First-principles data

ωB97X-D3(BJ) predicts that gaseous BMe(NMe3)⁺ (doublet, cation of: methyl(trimethylamine)boron) has a boron–carbon distance (centre to ligand) of 1.531 Å, a boron–nitrogen distance of 1.534 Å and a C–B–N angle of 126 °. ωB97X-D3(BJ) predicts that gaseous CrF4⁺ (doublet, cation of: chromium tetrafluoride) has a Hirshfeld charge on Cr of 1.15 e, a net charge on each F atom from Hirshfeld population analysis of -0.04 e, a Hirshfeld ρ$_s$(Cr) of 0.89 and a Hirshfeld ρ$_s$ per F atom of 0.03.